[LAK on r2SCAN geometries] amorphous InGaZnO4 (a-InGaZnO4), Ga atom (bonded to 5 O; 2.54 Å from the defect) at an O vacancy holding two H (charge +2; as one H on metal and a hydroxyl; the missing O was bonded to 3 In and 1 Zn; nearest metals In at 2.0 Å, In at 2.3 Å, In at 2.4 Å, Zn at 2.4 Å and Zn at 3.0 Å) (remark: such values missed their lab check; a learned potential made the glass): C_Q (e²qQ/h) of ⁷¹Ga = 9.3 MHz
[r2SCAN+rVV10] unsupported 8-cation-layer (011) slab cleaved from ferroelectric o-HfO2 (Pca21), polarized along c, with OH⁻ and H⁺ bound to the positive and negative surfaces respectively, each at a coverage of 1 per 37 Å² (remark: not checked against measurements): average net cation charge from Bader analysis in cation layer 1, counted from the face with positive bound charge = 2.61 e, average net cation charge from Bader analysis in cation layer 2, counted from the face with positive bound charge = 2.64 e, average net cation charge from Bader analysis in cation layer 3, counted from the face with positive bound charge = 2.66 e, average net cation charge from Bader analysis in cation layer 4, counted from the face with positive bound charge = 2.66 e, average net cation charge from Bader analysis in cation layer 5, counted from the face with positive bound charge = 2.66 e, average net cation charge from Bader analysis in cation layer 6, counted from the face with positive bound charge = 2.66 e
[PBE0-D3(BJ)/SMD//B3LYP-D4] the aqueous cleavage of the Si-F bond of Si(OSiH3)3-F (a cluster model of fluorinated SiO2) by water (helped by HF), 3 further explicit waters, etchant at 1 mol/L, associative path (remark: this method missed its lab check): ΔG‡(25 °C, largest rise from reactants or any earlier minimum) = 83.4 kJ/mol, log10 of the per-bond transition state theory rate in s⁻¹ at 25 °C in 1 M etchant = -1.8
[scalar-relativistic r2SCAN] free pair of neutral sodium and molybdenum atoms, lowest-energy spin-unrestricted solution found: number of spin-up minus spin-down electrons with the atoms 1.1 Å apart = 3, number of spin-up minus spin-down electrons with the atoms 1.2 Å apart = 3, number of spin-up minus spin-down electrons with the atoms 1.3 Å apart = 3, number of spin-up minus spin-down electrons with the atoms 1.4 Å apart = 3, number of spin-up minus spin-down electrons with the atoms 1.5 Å apart = 3, number of spin-up minus spin-down electrons with the atoms 1.6 Å apart = 5
[DFT-HSE06] zincblende Si0.5Ge0.5, O–F complex (O_i–F_i), ordered alloy, lowest-energy configuration for each charge state (remark: not checked against measurements): change in defect formation energy at -1.5% volumetric strain under hydrostatic deformation, charge state -1, Fermi level at the VBM = 124 meV, change in defect formation energy at +1.5% volumetric strain under hydrostatic deformation, charge state -1, Fermi level at the VBM = -122 meV, ΔE_f at -2% biaxial strain in the (001) plane, lowest-energy defect orientation, q = -1, E_F = E_VBM = 106 meV, ΔE_f at +2% biaxial strain in the (001) plane, lowest-energy defect orientation, q = -1, E_F = E_VBM = -398 meV, formation energy at -1% strain under [110] uniaxial stress relative to the unstrained crystal, charge state -1, energetically most favourable orientation, Fermi level at the valence band maximum = -75 meV, formation energy at +1% strain under [110] uniaxial stress relative to the unstrained crystal, charge state -1, energetically most favourable orientation, Fermi level at the valence band maximum = -144 meV
[CCSD(T)//ωB97X-D3(BJ)] gas-phase dissociative ionization e⁻ + SnH2(iPr) → SnH2⁺ (as loosely held pieces) + iPr + 2 e⁻ (remark: not checked against measurements): thermodynamic threshold energy at 0 K = 9.18 eV
[HSE06 on r2SCAN geometries] non-crystalline In–Ga–Zn oxide with [In]:[Ga]:[Zn] = 2:1:2, O atom (bonded to 4 In; 3.58 Å from the defect) at an O vacancy holding one H (charge -1; as H on metal; the missing O was bonded to 3 In; nearest metals In at 2.1 Å, In at 2.1 Å, In at 2.2 Å, Ga at 3.3 Å and In at 3.3 Å) (remark: such values missed their lab check; a learned potential made the glass; metals trap two of the electrons, and in HSE06 such forms are almost never as stable as charge +1): ¹⁷O quadrupolar coupling constant C_Q = -2.84 MHz
[ωB97M-V/SMD//B3LYP-D4 with no outer waters] [Cu(C6H6O7)(H2O)3] (solvent: water), octahedral, doublet, ligand bound by 1 alcohol OH and 2 carboxyl O, protonated at carboxyl O and coordinated alcohol O; ligand, in any protonation state: citrate: Cu–O(carboxy) WBI = 0.23, Wiberg bond order from Cu to the ligand's alcohol OH = 0.06, minimum copper–water Wiberg bond index = 0.06, largest Cu–O(water) Wiberg bond index = 0.15
[RPBE//rev-vdW-DF2] surface step Al(acac)Cl2(ads) → Al(acac)Cl(ads) + Cl(ads) on IrAl(110) (Al/Ir termination), acac: acetylacetonate: transition-state energy referenced to the vapour-phase reactant = 0.90 eV
[HSE06 (partly with r2SCAN force constants) + T-matrix and Boltzmann transport] cubic boron arsenide, substitutional P impurity at the B site (P_B), charge state +1, 1 unpaired electron, free-carrier scattering neglected, defect concentration 1 × 10²⁰ cm⁻³ (remark: the same calculation in r2SCAN missed its lab check on dopants that give free carriers; leaves out scattering by the defect's spin or reorientation; rough, as its electronic state depends on the k-points): lattice thermal conductivity at 300 K with defect scattering from the mass difference only = 807 W/(m·K), phonon thermal conductivity at 300 K with defect-induced force-constant changes but no mass difference = 125 W/(m·K)
[RPBE on r2SCAN geometries] cubic carbon (space group Fd-3m), PKA on the C sublattice, PKA coordinated by 4 C, 184-atom supercell, 0 K, recoil direction [-1 -0.52 -0.09], 43° from the direction to a bonded neighbor, impact parameter 0.8 Å with the C atom 2.4 Å ahead, single trajectory, PKA energy 39.1 eV (remark: not checked against measurements): excess potential energy ΔE_pot over the pristine lattice at the trajectory's highest-energy snapshot = 32.38 eV
[ωB97M-V//ωB97X-D3(BJ)] gas-phase dissociation GeCl2(NMe3)⁺ → GeCl2 + NMe3⁺ (remark: not checked against measurements): ΔE of dissociation at 0 K = 0.65 eV
[optB88-vdW on rev-vdW-DF2 geometries] clean Cu2O(111), ordered monolayer of the alcohol C8H18O (R-OH → RO* + H*, R = octyl, H* on a surface anion), 3.23 molecules/nm², 1 per cell (remark: this kind of calculation missed its lab check; such changes were mostly too negative; a non-stoichiometric surface may be more stable; protons moved, so the layer isn't quite the equation's product; includes a rearrangement of the surface): WF shift vs. uncoated substrate (flat-band vacuum-level step) = -1.91 eV
[rev-vdW-DF2//r2SCAN+rVV10] bare Mo(110), full inhibitor layer of methanesulfonic acid (bound by MeSO3H → CH3SO3* + ½ H2), 1.54 nm² cell, 5.9 molecules per nm² (remark: r2SCAN+rVV10 missed its lab check on layers' densities and losses): mean energy of reaction per molecule = -2.23 eV, ΔE_rxn for re-adsorbing the most weakly bound molecule = -1.47 eV
[r2SCAN + Landauer transport] Ir(111)/Ta(110)/Ir(111) heterostructure (fcc/bcc/fcc, 2 atomic planes of Ta), stacking sequence from the bottom, 6:5:6 surface-cell match, coherency strain at most 0.9%, relative azimuthal rotation of close-packed rows between neighbours 19° then 19°, twin relationship between the leads (remark: this method missed its lab check on sharp joins of pure metals; an idealized interface): RA = 1.39 fΩ m², mean probability of electron backscattering at the interface = 72.5 %, Landauer conductance per unit cross-sectional area = 0.5216 ×10¹⁵ S/m²
[DFT-PBEsol] clean Si(001)-2×1, band of the Si-H stretch of SiH bonded to C and two Si (one mode per cell) at the reacting site after the step SiH4(g) → SiH3* + H* (at the two atoms of one dimer (bare Si and bare C)), 2.4 nm² cell (remark: not checked against measurements; the product may have lower forms; rough, from few k-points): sum of the two in-plane components of the infrared intensity per cell = 1.8 km/mol
[r2SCAN+rVV10 on r2SCAN geometries] an extra Cu atom in amorphous SiOCN with 11% H, charge 0, mean over cells' lowest sites (remark: not checked against measurements; the glass is a bond-switching model): E_sol (ref. bulk Cu) = 2.00 eV, solution energy relative to a free copper atom = -2.13 eV
[scalar-relativistic r2SCAN] free pair of neutral beryllium and bromine atoms, lowest electronic state found, relative to the separated-atom limit (remark: not checked against measurements): interaction energy at a separation of 1.4 Å = 1.883 eV, interaction energy at a separation of 1.5 Å = -0.633 eV, interaction energy at a separation of 1.6 Å = -2.206 eV
[ωB97M-V//ωB97X-D3(BJ)] gas-phase dissociative electron attachment e⁻ + InCl2(OtBu) → InCl(OtBu)⁻ + Cl (remark: not checked against measurements): thermodynamic threshold energy at 0 K = 0.78 eV
[DFT-HSE06] polar orthorhombic (Pca21) HfO2 with Ba on 3.12% of the cation sites and Nb on 6.25% of the cation sites, cell and ions relaxed to zero stress, single Hf29Nb2BaO64 SQS cell (remark: not checked against measurements): a-axis lattice constant = 5.267 Å, b-axis lattice parameter = 5.051 Å, lattice constant c = 5.083 Å
[HSE06 ΔSCF on r2SCAN geometries] monoclinic ZrO2 (space group P21/c), vacancy of O next to interstitial H, charge -1, on the O site with 4 Zr at 2.15 to 2.27 Å, atom: O with 4 Zr at 2.12 to 2.29 Å, 2.3 Å from the defect (remark: such values missed their lab check): O 1s XPS chemical shift vs. the equivalent site in the defect-free crystal = -0.46 eV, ΔE_B(O 1s) relative to the perfect-crystal O site average = -0.21 eV
[HSE06 (partly with r2SCAN force constants) + T-matrix and Boltzmann transport] 4H-silicon carbide, substitutional Bi impurity at the Si site (Bi_Si), 4H phase, 1×10²⁰ cm⁻³ defects on Si h sites, charge state +1, without free-carrier scattering (remark: the same calculation in r2SCAN missed its lab check on dopants that give free carriers; the defect's scattering is probably a little low; from a small supercell, whose images affect the defect strongly): κ_L (⊥ c, 300 K) = 145 W/(m·K), c-axis lattice thermal conductivity κ_L at 300 K = 127 W/(m·K)
[ωB97X-D3(BJ)] gaseous GeH3(SiH3)⁺, doublet, cation of: (silyl)germane: q_Hirshfeld(Ge) = 0.47 e, Hirshfeld charge per terminal H on the central Ge atom = 0.02 e, silyl group charge (Hirshfeld) = 0.48 e, integrated spin density on the Ge atom (Hirshfeld partitioning) = 0.42, Hirshfeld spin population on each terminal H atom bonded to the central Ge = 0.03, Hirshfeld spin population of the silyl group = 0.50
[DFT-HSE06] orthorhombic hafnium diarsenide (space group Pnma), relaxed using the r2SCAN functional, b the shortest axis and c the longest: areal ballistic conductance for transport normal to the (111) plane = 0.0665 ×10¹⁵ S/m²
[PBE0-D3(BJ)//ωB97X-D3(BJ)] gas-phase dissociative ionization e⁻ + ZnMe(SH) → Zn(SH) + CH3⁺ + 2 e⁻ (remark: not checked against measurements): thermodynamic threshold energy at 0 K = 13.02 eV
[transition-state theory on rev-vdW-DF2//r2SCAN+rVV10] β-Si3N4(0001) surface with OH and NH densities of 6.0 and 6.0 nm⁻², respectively, tricarbonyl(trimethylenemethane)ruthenium adsorbed on a full inhibitor layer of bis(dimethylamino)dimethylsilane (bound by SiMe2(NMe2)2 + H* → SiC4H12N* + C2H7N; 2.0 per nm²), surface cell area 1.50 nm², p = 10 Pa (remark: not checked against measurements; the slab has a lower form; with estimated vibrations): log10 of the equilibrium fractional coverage of the molecular (non-dissociated) precursor state at 250 °C, ignoring its reactions = -11.1
[rev-vdW-DF2] CHCHCH2O adsorbed on Co(0001): minimum adsorbate–surface C–Co distance = 1.92 Å, minimum adsorbate–surface H–Co distance = 1.81 Å, minimum adsorbate–surface O–Co distance = 1.93 Å, r_max(C–H), adsorbate-internal bonds = 1.16 Å, max. C-C bond length (adsorbate) = 1.51 Å, adsorbate C–O bond length = 1.45 Å
[PBE0-D3(BJ)//ωB97X-D3(BJ)] homogeneous gas reaction in which Al(CH3)3 and AlI3 swap ligands to yield Al(CH3)2I and Al(CH3)I2 (remark: not checked against measurements): ΔH_rxn at 298 K = -30.3 kJ/mol
[binary-encounter-Bethe (BEB) theory on Hartree-Fock orbitals with an ωB97M-V threshold] gaseous AlH2Me, name: dihydrido(methyl)aluminium (remark: not checked against measurements): maximum total ionisation cross section by electron impact = 7.13 Å², peak position of the electron-impact ionization cross section = 62 eV
[r2SCAN+rVV10] Ca-Ti co-doped wurtzite AlN with 16.7% Ca and 16.7% Ti on the cation sites, (0001) film, -1% biaxial strain, one Al32Ca8Ti8N48 SQS, single-domain (remark: not checked against measurements): piezoelectric coefficient e33 = 1.30 C/m², piezoelectric coefficient e31 = -0.66 C/m², piezoelectric coefficient e15 = -0.36 C/m², e31,f = -1.25 C/m²
[r2SCAN+rVV10] SiCl4 on unpassivated, bare Ru(0001), coverage 0.99 × 10¹⁴ cm⁻², molecular state (remark: this method missed its lab check; at best metastable, as a reacted form is lower in r2SCAN+rVV10): E_ad (negative values indicate attraction to the surface) = -0.81 eV
[r2SCAN+rVV10//rev-vdW-DF2] reaction cyclo[CH2CH2CHCHCH]* → CpH* + H* on Ru/Si-terminated CsCl-type RuSi(110) (remark: the same calculation in rev-vdW-DF2 missed its lab check): reaction barrier measured from the adsorbed reactant = 0.74 eV